Mg4NbS4O in Cm, monoclinic
functional: HSE06
formation energy: -1.4 eV atom⁻¹